Au3PdY2 (#25) / r2SCAN meta-GGA / mean Bader basin volume V_Bader of Y: 15.3 Å³ / mean Bader basin volume V_Bader of Pd: 22.4 Å³ / mean Bader basin volume V_Bader of Au: 25.7 Å³
GaRu4Sc3 (#123) / r2SCAN meta-GGA / mean Bader basin volume V_Bader of Sc: 9.9 Å³ / mean Bader basin volume V_Bader of Ru: 20.8 Å³ / mean Bader basin volume V_Bader of Ga: 12.1 Å³
NiFeSb6 (#12) / r2SCAN meta-GGA / mean Bader basin volume V_Bader of Fe: 13.3 Å³ / mean Bader basin volume V_Bader of Ni: 14.3 Å³ / mean Bader basin volume V_Bader of Sb: 26.6 Å³
Ag3CaBa (#63) / r2SCAN meta-GGA / mean Bader basin volume V_Bader of Ba: 28.2 Å³ / mean Bader basin volume V_Bader of Ca: 16.9 Å³ / mean Bader basin volume V_Bader of Ag: 32.6 Å³
Fe14TiGe (#65) / r2SCAN meta-GGA / mean Bader basin volume V_Bader of Ti: 9.4 Å³ / mean Bader basin volume V_Bader of Fe: 12.0 Å³ / mean Bader basin volume V_Bader of Ge: 15.4 Å³
C4H4CuN4O6 (#53) / r²SCAN+rVV10 / mean Bader basin volume V_Bader of Cu: 10.4 Å³ / mean Bader basin volume V_Bader of C: 9.1 Å³ / mean Bader basin volume V_Bader of O: 15.1 Å³ / mean Bader basin volume V_Bader of N: 8.8 Å³ / mean Bader basin volume V_Bader of H: 5.4 Å³
MnCu6La4S10 (#2) / r2SCAN meta-GGA / mean Bader basin volume V_Bader of La: 20.3 Å³ / mean Bader basin volume V_Bader of Cu: 12.7 Å³ / mean Bader basin volume V_Bader of Mn: 11.9 Å³ / mean Bader basin volume V_Bader of S: 23.7 Å³
CoNb3Se8 (Pmm2) / r²SCAN+rVV10 / mean Bader basin volume V_Bader of Co: 10.9 Å³ / mean Bader basin volume V_Bader of Nb: 13.9 Å³ / mean Bader basin volume V_Bader of Se: 25.4 Å³
Ru4FeTa5 (#123) / r2SCAN meta-GGA / mean Bader basin volume V_Bader of Ta: 13.8 Å³ / mean Bader basin volume V_Bader of Fe: 13.6 Å³ / mean Bader basin volume V_Bader of Ru: 18.1 Å³
Fe2Cr(PO4)3 (R-3c) / r²SCAN+U / mean Bader basin volume V_Bader of Fe: 7.5 Å³ / mean Bader basin volume V_Bader of Cr: 8.8 Å³ / mean Bader basin volume V_Bader of P: 2.8 Å³ / mean Bader basin volume V_Bader of O: 14.7 Å³
Bi3Eu2SrNa3 (#38) / r²SCAN+rVV10 / mean Bader basin volume V_Bader of Na: 10.4 Å³ / mean Bader basin volume V_Bader of Sr: 23.4 Å³ / mean Bader basin volume V_Bader of Eu: 26.2 Å³ / mean Bader basin volume V_Bader of Bi: 60.5 Å³
Zn2Rh7La3 (#166) / r2SCAN meta-GGA / mean Bader basin volume V_Bader of La: 20.0 Å³ / mean Bader basin volume V_Bader of Rh: 18.5 Å³ / mean Bader basin volume V_Bader of Zn: 12.8 Å³
CaO4 (#10) / r²SCAN+rVV10 / mean Bader basin volume V_Bader of Ca: 11.2 Å³ / mean Bader basin volume V_Bader of O: 13.8 Å³
Ba2Sr3Bi3 (P63/mcm) / r²SCAN+rVV10 / mean Bader basin volume V_Bader of Ba: 29.8 Å³ / mean Bader basin volume V_Bader of Sr: 27.1 Å³ / mean Bader basin volume V_Bader of Bi: 59.8 Å³
Ag3Te2S (#63) / r²SCAN+rVV10 / mean Bader basin volume V_Bader of Ag: 22.0 Å³ / mean Bader basin volume V_Bader of Te: 34.4 Å³ / mean Bader basin volume V_Bader of S: 23.8 Å³
C5H7ClNO4PZn (#14) / r²SCAN+rVV10 / mean Bader basin volume V_Bader of N: 13.4 Å³ / mean Bader basin volume V_Bader of H: 4.7 Å³ / mean Bader basin volume V_Bader of Zn: 11.0 Å³ / mean Bader basin volume V_Bader of C: 10.6 Å³ / mean Bader basin volume V_Bader of P: 2.8 Å³ / mean Bader basin volume V_Bader of O: 16.7 Å³
Ta4MoSe10 (R3m) / r²SCAN+rVV10 / mean Bader basin volume V_Bader of Ta: 13.8 Å³ / mean Bader basin volume V_Bader of Mo: 14.5 Å³ / mean Bader basin volume V_Bader of Se: 26.0 Å³
Ga2Si2O7 (#14) / r2SCAN meta-GGA / mean Bader basin volume V_Bader of Ga: 7.9 Å³ / mean Bader basin volume V_Bader of Si: 2.7 Å³ / mean Bader basin volume V_Bader of O: 14.2 Å³
LiTlPbCl4 (P21/m) / r²SCAN+rVV10 / mean Bader basin volume V_Bader of Li: 3.3 Å³ / mean Bader basin volume V_Bader of Tl: 31.6 Å³ / mean Bader basin volume V_Bader of Pb: 23.4 Å³ / mean Bader basin volume V_Bader of Cl: 31.3 Å³
TlRb2TeSe (#11) / r²SCAN+rVV10 / mean Bader basin volume V_Bader of Rb: 30.2 Å³ / mean Bader basin volume V_Bader of Tl: 30.6 Å³ / mean Bader basin volume V_Bader of Te: 52.9 Å³ / mean Bader basin volume V_Bader of Se: 46.7 Å³
HfMnNaS4 (#8) / r2SCAN meta-GGA / mean Bader basin volume V_Bader of Na: 10.0 Å³ / mean Bader basin volume V_Bader of Mn: 10.2 Å³ / mean Bader basin volume V_Bader of Hf: 12.0 Å³ / mean Bader basin volume V_Bader of S: 29.7 Å³
GaAu6Y (#12) / r2SCAN meta-GGA / mean Bader basin volume V_Bader of Y: 13.5 Å³ / mean Bader basin volume V_Bader of Au: 20.2 Å³ / mean Bader basin volume V_Bader of Ga: 12.9 Å³
KErN4H8 (#15) / r2SCAN meta-GGA / mean Bader basin volume V_Bader of K: 20.9 Å³ / mean Bader basin volume V_Bader of Er: 13.7 Å³ / mean Bader basin volume V_Bader of N: 18.7 Å³ / mean Bader basin volume V_Bader of H: 5.1 Å³
RuCr3Zr2 (#63) / r2SCAN meta-GGA / mean Bader basin volume V_Bader of Zr: 15.1 Å³ / mean Bader basin volume V_Bader of Cr: 15.0 Å³ / mean Bader basin volume V_Bader of Ru: 22.6 Å³
LaCaAsTe (#160) / r²SCAN+rVV10 / mean Bader basin volume V_Bader of Ca: 14.7 Å³ / mean Bader basin volume V_Bader of La: 23.2 Å³ / mean Bader basin volume V_Bader of As: 39.3 Å³ / mean Bader basin volume V_Bader of Te: 45.9 Å³
RhNi3Ca2 (#166) / r2SCAN meta-GGA / mean Bader basin volume V_Bader of Ca: 12.4 Å³ / mean Bader basin volume V_Bader of Ni: 16.0 Å³ / mean Bader basin volume V_Bader of Rh: 20.9 Å³
Ag2ICl (#122) / r²SCAN+rVV10 / mean Bader basin volume V_Bader of Ag: 24.5 Å³ / mean Bader basin volume V_Bader of I: 42.6 Å³ / mean Bader basin volume V_Bader of Cl: 28.2 Å³
GaCo3Tb3 (#63) / r2SCAN meta-GGA / mean Bader basin volume V_Bader of Tb: 18.7 Å³ / mean Bader basin volume V_Bader of Co: 19.3 Å³ / mean Bader basin volume V_Bader of Ga: 20.3 Å³
SnMgBa (#62) / r2SCAN meta-GGA / mean Bader basin volume V_Bader of Ba: 30.6 Å³ / mean Bader basin volume V_Bader of Mg: 10.4 Å³ / mean Bader basin volume V_Bader of Sn: 56.5 Å³
Sr4CoRuO8 (Cmmm) / r²SCAN+U / mean Bader basin volume V_Bader of Sr: 16.5 Å³ / mean Bader basin volume V_Bader of Co: 7.3 Å³ / mean Bader basin volume V_Bader of Ru: 9.4 Å³ / mean Bader basin volume V_Bader of O: 13.7 Å³
Mn2GeCl6 (#12) / r²SCAN+U+rVV10 / mean Bader basin volume V_Bader of Mn: 11.2 Å³ / mean Bader basin volume V_Bader of Ge: 16.3 Å³ / mean Bader basin volume V_Bader of Cl: 29.6 Å³
WTe3SeBr (#2) / r²SCAN+rVV10 / mean Bader basin volume V_Bader of W: 15.1 Å³ / mean Bader basin volume V_Bader of Te: 32.5 Å³ / mean Bader basin volume V_Bader of Se: 29.3 Å³ / mean Bader basin volume V_Bader of Br: 34.2 Å³